DFT results

- non-crystalline SiO<sub>2</sub> with 4.1 surface OH groups per square nanometer, MoOCl4 adsorbed on a full inhibitor layer of butylphosphonic acid (bound by BuPO3H2 + OH* → PC4H10O3* + H2O; 3.4 per nm²), less one molecule per cell,, supercell area 1.45 nm², p<sub>gas</sub> = 10 Pa: transition-state theory on HSE06-D3(BJ)//r²SCAN+rVV10 (remark: not checked against measurements; one patch of a glass that a learned potential made; the slab has a lower form; with estimated vibrations) log10 θ<sub>eq</sub> of the intact molecule at 400 °C, neglecting reactions -2.5
- a-Si<sub>3</sub>N<sub>4</sub> with 4.3 NH<sub>2</sub>/nm² and 4.3 NH/nm², (tert-butyl)(dimethylamino)dimethylsilane adsorbed, supercell area 1.16 nm², p<sub>gas</sub> = 10 Pa: transition-state theory on ωB97M-V//r²SCAN+rVV10 (remark: not checked against measurements; one patch of a glass that a learned potential made; the slab has a lower form) log10 θ<sub>eq</sub> of the intact molecule at 250 °C, neglecting reactions -7.5
- bare W(110) surface, bis(acetylacetonato)dicarbonylruthenium adsorbed, supercell area 1.48 nm², p<sub>gas</sub> = 10 Pa: transition-state theory on optB88-vdW//r²SCAN+rVV10 (remark: not checked against measurements; crowded by its periodic images; the adsorbed molecule has a nearly broken bond) log10 θ<sub>eq</sub> of the intact molecule at 250 °C, neglecting reactions 0.0